First-principles data

1. layered hexagonal ZnO co-doped with 4.17 cat% Na and 4.17 cat% Y, held flat, fully relaxed, single Zn₄₄Na₂Y₂O₄₈ SQS: DFT-LDA (remark: not checked against measurements) unit-cell parameter a 3.408 Å, c lattice parameter 4.437 Å
2. rock salt AlN with P on 4.17% of the anion sites, Al₄₈P₂N₄₆ cell at its equilibrium lattice parameters: r2SCAN+rVV10 (remark: not checked against measurements) unit-cell parameter a 4.088 Å